Simulation summary

Task: estimate the harmonic transition-state theory on RPBE//rev-vdW-DF2 result for the reaction NH* → H* + N* on Mo/Si-terminated tetragonal MoSi2(110).
Answer: log10 of the forward rate constant in s⁻¹ (200 °C) -0.8, log10 of the forward rate constant in s⁻¹ (300 °C) 1.6, log10 of the forward rate constant in s⁻¹ (400 °C) 3.3 and log10 of the backward rate constant in s⁻¹ (300 °C, per site at unit coverages) 2.1

Task: estimate the transition-state theory on optB88-vdW//r2SCAN+rVV10 result for the reaction Hf(NMe2)4 → C8H23HfN4* + H* (by C-H scission; Hf(NMe2)4 = tetrakis(dimethylamido)hafnium) at a full inhibitor layer of hexafluoroacetylacetone (enol) (bound by Hhfac → C5HO2F6* + ½ H2; 2.5 per nm²), less one molecule per cell, on clean (0001) facet of Ru (cell footprint 1.57 nm², gas pressure set to 10 Pa) (remark: not checked against measurements; assumes that the H is carried off; with estimated vibrations).
Answer: log10 of the net rate per site in s⁻¹, ignoring competing reactions (150 °C) 4.1, log10 of the net rate per site in s⁻¹, ignoring competing reactions (250 °C) 4.1 and log10 of the net rate per site in s⁻¹, ignoring competing reactions (350 °C) 4.0

Task: estimate the PBEsol on HSE06 geometries result for a vacancy of Al next to a vacancy of O in theta-Al2O3 (C2/m) (charge 0, spin 1/2, on the Al site with 4 O at a mean 1.77 Å and the O site with 3 Al at a mean 1.83 Å, about Cs symmetry, nucleus: Al with 4 O at 1.75 to 1.81 Å, 3.13 Å from the atom with the most spin, mean of 2 alike) (remark: the isotropic part lacks core polarization).
Answer: isotropic ²⁷Al hyperfine coupling a -1.21 MHz and axial ²⁷Al hyperfine coupling b (A∥ = a + 2b) 0.49 MHz

Task: estimate the scalar-relativistic Hartree-Fock result for an isolated system of one neutral potassium atom and one neutral manganese atom (lowest-energy spin-unrestricted solution found) (remark: unlike r2SCAN's).
Answer: net number of unpaired spins (2 Å apart) 6, net number of unpaired spins (2.2 Å apart) 6, net number of unpaired spins (2.4 Å apart) 6, net number of unpaired spins (2.6 Å apart) 6, net number of unpaired spins (2.8 Å apart) 6 and net number of unpaired spins (3 Å apart) 6

Q: What does rev-vdW-DF2 give for loss of one H atom from adsorbed C$_{2}$H$_{2}$ to the surface, forming CHC* and H*, on Al-terminated Al$_{3}$Ti(110) (remark: this method missed its lab check)?
A: The activation barrier from the adsorbed reactant is 1.04 eV and the energy of the transition state relative to the gas-phase reactant is -1.24 eV.

Task: estimate the r2SCAN result for an O atom (bonded to 2 Ga and 1 Zn; 3.20 Å from the defect) at interstitial H (charge -1; as a hydroxyl; nearest metals Ga at 2.4 Å, In at 2.5 Å, In at 2.6 Å, Zn at 2.7 Å and In at 3.0 Å) in non-crystalline In–Ga–Zn oxide with [In]:[Ga]:[Zn] = 2:1:1 (remark: such values missed their lab check; a learned potential made the glass; it may ionize in a larger cell; metals trap two of the electrons, and in HSE06 such forms are almost never as stable as charge +1).
Answer: quadrupole coupling C_Q of ¹⁷O 4.71 MHz and field-gradient asymmetry η 0.85

Q: What does r2SCAN give for an O atom (bonded to 1 In and 2 Ga; to 1 In and 3 Ga without the defect; 3.52 Å from the defect) at interstitial H (charge -1; as a hydroxyl; nearest metals Ga at 2.5 Å, Ga at 2.6 Å, Zn at 2.6 Å, In at 2.8 Å and Ga at 2.8 Å) in non-crystalline In–Ga–Zn oxide with [In]:[Ga]:[Zn] = 1:2:1 (remark: such values missed their lab check; a learned potential made the glass; it may ionize in a larger cell; metals trap two of the electrons, and in HSE06 such forms are almost never as stable as charge +1)?
A: The quadrupole coupling C_Q of ¹⁷O is 5.04 MHz and the field-gradient asymmetry η is 0.16.

Q: What does r2SCAN+rVV10 give for CF3COOH adsorbed on TiN(111), with a full layer of O in the places of the next N (coverage 1.08 per nm², reacted: split into C2O2F3 (on Ti) and H (on O), 1 O-H bond opened) (remark: not checked against measurements; an idealized termination; other products may be lower)?
A: The reactive adsorption energy from the gas (negative if exothermic) is -1.24 eV.